Simulation summary

Task: estimate the r2SCAN+rVV10 result for MoSn3S8 (R-3m) (-3.6% biaxial strain in the (11-20) plane).
Answer: largest single-site spin moment (m_max) 1.571 μ_B